Calculated properties

## InSnSb (R3m), Cd substituting for In (site 1 of 2), 1 in 8
rev-vdW-DF2 results
remark: doubtful: it includes the strain energy of another functional's geometry
substitution energy: 0.04 eV